First-principles data

At the LDA level, Ni substituting for Sn in CoSn2 (I4/mcm) (25% Ni) shows a D(E) averaged from about 0.4 eV below to about 0.4 eV above E_F of 0.758 states/eV per atom.